Within r2SCAN, Zr6RhZn in R-3 is found to have an average QTAIM atomic volume of Zr of 18.9 Å3, an average QTAIM atomic volume of Rh of 27.7 Å3 and an average QTAIM atomic volume of Zn of 23.1 Å3. Within r2SCAN+U, orthorhombic CaMg14FeO16 in #47 is found to have an average QTAIM atomic volume of Ca of 9.7 Å3, an average QTAIM atomic volume of Mg of 4.6 Å3, an average QTAIM atomic volume of Fe of 8.9 Å3 and an average QTAIM atomic volume of O of 14.2 Å3. cubic AgMn2S4 in #227 was studied in r2SCAN, where its average QTAIM atomic volume of Ag equals 20.8 Å3, its average QTAIM atomic volume of Mn equals 9.9 Å3 and its average QTAIM atomic volume of S equals 23.1 Å3. Within r2SCAN, orthorhombic Am2O2(CO3) in #63 is found to have an average QTAIM atomic volume of Am of 17.7 Å3, an average QTAIM atomic volume of C of 3.5 Å3 and an average QTAIM atomic volume of O of 13.6 Å3. Within r2SCAN, orthorhombic Na2CuIrF7 in #74 is found to have an average QTAIM atomic volume of Na of 8.6 Å3, an average QTAIM atomic volume of Cu of 8.7 Å3, an average QTAIM atomic volume of Ir of 14.8 Å3 and an average QTAIM atomic volume of F of 14.0 Å3. Within r2SCAN, orthorhombic Rb3IO5 in #63 is found to have an average QTAIM atomic volume of Rb of 25.8 Å3, an average QTAIM atomic volume of I of 10.8 Å3 and an average QTAIM atomic volume of O of 17.4 Å3. bromapatite (Ca5(PO4)3Br) was studied in r2SCAN, where its average QTAIM atomic volume of Ca equals 12.1 Å3, its average QTAIM atomic volume of P equals 2.8 Å3, its average QTAIM atomic volume of O equals 15.0 Å3 and its average QTAIM atomic volume of Br equals 30.2 Å3. Within r2SCAN, orthorhombic UO3 (uranium(VI) oxide) in #19 is found to have an average QTAIM atomic volume of U of 14.3 Å3 and an average QTAIM atomic volume of O of 13.2 Å3. Within r2SCAN, Pu2H2TeSe in P-3m1 is found to have an average QTAIM atomic volume of Pu of 20.1 Å3, an average QTAIM atomic volume of H of 7.4 Å3, an average QTAIM atomic volume of Te of 32.9 Å3 and an average QTAIM atomic volume of Se of 27.2 Å3. Within r2SCAN+rVV10, rhombohedral Ga2BiAs in #160 is found to have an average QTAIM atomic volume of Ga of 19.7 Å3, an average QTAIM atomic volume of Bi of 36.8 Å3 and an average QTAIM atomic volume of As of 31.2 Å3. KCo2S2 in I4/mmm was studied in r2SCAN, where its average QTAIM atomic volume of K equals 19.5 Å3, its average QTAIM atomic volume of Co equals 11.7 Å3 and its average QTAIM atomic volume of S equals 24.7 Å3. Tl2Zn2Si8O19 in C2 was studied in r2SCAN, where its average QTAIM atomic volume of Tl equals 28.1 Å3, its average QTAIM atomic volume of Zn equals 10.7 Å3, its average QTAIM atomic volume of Si equals 2.7 Å3 and its average QTAIM atomic volume of O equals 17.0 Å3. orthorhombic CaLuCuSeS2 in #63 was studied in r2SCAN, where its average QTAIM atomic volume of Ca equals 14.0 Å3, its average QTAIM atomic volume of Lu equals 13.7 Å3, its average QTAIM atomic volume of Cu equals 13.2 Å3, its average QTAIM atomic volume of Se equals 29.4 Å3 and its average QTAIM atomic volume of S equals 28.4 Å3. tetragonal Y4MgS5 in #87 was studied in r2SCAN, where its average QTAIM atomic volume of Y equals 15.3 Å3, its average QTAIM atomic volume of Mg equals 5.8 Å3 and its average QTAIM atomic volume of S equals 27.6 Å3. Within r2SCAN, orthorhombic La2NiN3 in #71 is found to have an average QTAIM atomic volume of La of 18.5 Å3, an average QTAIM atomic volume of Ni of 11.8 Å3 and an average QTAIM atomic volume of N of 13.2 Å3. Within r2SCAN+U, CaCuO2 in Pnma is found to have an average QTAIM atomic volume of Ca of 11.0 Å3, an average QTAIM atomic volume of Cu of 10.1 Å3 and an average QTAIM atomic volume of O of 12.4 Å3. Within r2SCAN, orthorhombic CaFe4As3 in #62 is found to have an average QTAIM atomic volume of Ca of 13.7 Å3, an average QTAIM atomic volume of Fe of 12.1 Å3 and an average QTAIM atomic volume of As of 23.6 Å3. Within r2SCAN, Sc4Rh2Ga in R-3m is found to have an average QTAIM atomic volume of Sc of 12.0 Å3, an average QTAIM atomic volume of Rh of 31.9 Å3 and an average QTAIM atomic volume of Ga of 21.8 Å3. orthorhombic La2Ni2Ga3Sn in #65 was studied in r2SCAN, where its average QTAIM atomic volume of La equals 22.8 Å3, its average QTAIM atomic volume of Ni equals 16.3 Å3, its average QTAIM atomic volume of Ga equals 21.6 Å3 and its average QTAIM atomic volume of Sn equals 22.6 Å3. tetragonal Sr2SiO3Cl2 in #87 was studied in r2SCAN, where its average QTAIM atomic volume of Sr equals 17.6 Å3, its average QTAIM atomic volume of Si equals 2.8 Å3, its average QTAIM atomic volume of O equals 16.0 Å3 and its average QTAIM atomic volume of Cl equals 31.4 Å3. monoclinic Ca3Cr2Si4O14 in #15 was studied in r2SCAN+U, where its average QTAIM atomic volume of Ca equals 12.2 Å3, its average QTAIM atomic volume of Cr equals 7.8 Å3, its average QTAIM atomic volume of Si equals 2.8 Å3 and its average QTAIM atomic volume of O equals 14.5 Å3. tetragonal MnNiIrGa in #119 was studied in r2SCAN, where its average QTAIM atomic volume of Mn equals 9.9 Å3, its average QTAIM atomic volume of Ni equals 11.7 Å3, its average QTAIM atomic volume of Ir equals 19.2 Å3 and its average QTAIM atomic volume of Ga equals 11.2 Å3. Within r2SCAN+rVV10, orthorhombic Sr2PdBi3 in #25 is found to have an average QTAIM atomic volume of Sr of 21.7 Å3, an average QTAIM atomic volume of Pd of 28.9 Å3 and an average QTAIM atomic volume of Bi of 40.9 Å3. hexagonal CeCd2 in #191 was studied in r2SCAN, where its average QTAIM atomic volume of Ce equals 24.0 Å3 and its average QTAIM atomic volume of Cd equals 26.3 Å3. tetragonal SrPd3Te in #107 was studied in r2SCAN, where its average QTAIM atomic volume of Sr equals 18.9 Å3, its average QTAIM atomic volume of Pd equals 21.4 Å3 and its average QTAIM atomic volume of Te equals 25.7 Å3. hexagonal Na6HgO4 in #186 was studied in r2SCAN, where its average QTAIM atomic volume of Na equals 9.2 Å3, its average QTAIM atomic volume of Hg equals 20.7 Å3 and its average QTAIM atomic volume of O equals 21.1 Å3. tetragonal Sr2FeSbO6 in #87 was studied in r2SCAN+U, where its average QTAIM atomic volume of Sr equals 15.7 Å3, its average QTAIM atomic volume of Fe equals 7.3 Å3, its average QTAIM atomic volume of Sb equals 8.6 Å3 and its average QTAIM atomic volume of O equals 12.9 Å3. Within r2SCAN, hexagonal Y12Cr5C15 in #189 is found to have an average QTAIM atomic volume of Y of 14.8 Å3, an average QTAIM atomic volume of Cr of 15.0 Å3 and an average QTAIM atomic volume of C of 15.6 Å3. tetragonal CaY5Al4 in #123 was studied in r2SCAN, where its average QTAIM atomic volume of Ca equals 20.1 Å3, its average QTAIM atomic volume of Y equals 23.8 Å3 and its average QTAIM atomic volume of Al equals 30.9 Å3. Within r2SCAN, tetragonal LaTcNiSi2 in #119 is found to have an average QTAIM atomic volume of La of 20.5 Å3, an average QTAIM atomic volume of Tc of 19.2 Å3, an average QTAIM atomic volume of Ni of 14.2 Å3 and an average QTAIM atomic volume of Si of 16.4 Å3. Within r2SCAN, orthorhombic PbBiO2Br (lead bismuth oxybromide) in #63 is found to have an average QTAIM atomic volume of Pb of 22.4 Å3, an average QTAIM atomic volume of Bi of 20.8 Å3, an average QTAIM atomic volume of O of 13.6 Å3 and an average QTAIM atomic volume of Br of 34.0 Å3. cubic Y4NiAg in #216 was studied in r2SCAN, where its average QTAIM atomic volume of Y equals 20.7 Å3, its average QTAIM atomic volume of Ni equals 30.6 Å3 and its average QTAIM atomic volume of Ag equals 32.6 Å3.